Computed values

Sc10Ge3Te3 (space group P31m), Al substituting for Ge, 1 in 9 | r2SCAN+SOC (remark: doubtful: it includes the strain energy of another functional's geometry) | substitution energy E_sub: 1.13 eV
La2Ru3CoGa4 (space group #21), copper substitutional on ruthenium (Cu_Ru) (site 2 of 3), 1 in 9 | MACE-MPA-0 (machine-learned potential) | substitution energy E_sub: 0.02 eV
Mg7Sb (space group #225), cadmium substitutional on magnesium (Cd_Mg) (next to 12 Mg), 1 in 28 | HSE06 (remark: doubtful: it includes the strain energy of another functional's geometry) | substitution energy E_sub: -0.42 eV
gamma-SrRh2As2, lead substitutional on arsenic (Pb_As), 1 in 10 | r2SCAN | substitution energy E_sub: 1.20 eV
γ-Mg2SiO4, tellurium substitutional on magnesium (Te_Mg), 1 in 8 | PET-OMAD-S (machine-learned potential) | substitution energy E_sub: 8.05 eV
Nb2MnPd (space group P4/mmm), Co substituting for Pd, 1 in 8 | BEEF-vdW | substitution energy E_sub: 0.90 eV
ZrTe (space group P-6m2), Ti substituting for Zr, 1 in 18 | r2SCAN | substitution energy E_sub: 0.79 eV
Ca2AgGa3Al4 (space group #21), silicon substitutional on gallium (Si_Ga) (4-fold site), 1 in 9 | HSE06 | substitution energy E_sub: 0.39 eV
K2HF (space group #123), barium substitutional on potassium (Ba_K) (next to 4 F and 2 H), 1 in 16 | PBEsol | substitution energy E_sub: 0.80 eV
RbCu4Se3 (space group P4/mmm), Zn substituting for Cu, 1 in 16 | LDA (remark: doubtful: it includes the strain energy of another functional's geometry) | substitution energy E_sub: -0.67 eV
K3AuSn4 (space group #59), bismuth substitutional on tin (Bi_Sn) (site 2 of 2), 1 in 16 | SevenNet-0+D3(BJ) (machine-learned potential) | substitution energy E_sub: 0.07 eV
InAl2C (space group P63/mmc), Ga substituting for In, 1 in 8 | HSE06 | substitution energy E_sub: -0.15 eV
Sr2CaPt6PdB2 (space group #12), aluminum substitutional on platinum (Al_Pt), 1 in 18 | PBEsol (remark: doubtful) | substitution energy E_sub: 0.71 eV
LaScTiIr2 (space group I-4m2), Zr substituting for Sc, 1 in 5 | r2SCAN | substitution energy E_sub: 0.15 eV
Al3PAsSb (space group P3m1), Ge substituting for Sb, under +2.4% of biaxial strain in the (0001) plane (on the ordered crystal's own axes), 1 in 4 | PBEsol | substitution energy E_sub: 0.68 eV
Mg2CrMn3S8 (space group R-3m), As substituting for S (next to 1 Mg and 3 Mn), 1 in 16 | LDA (remark: doubtful: it includes the strain energy of another functional's geometry) | substitution energy E_sub: -0.96 eV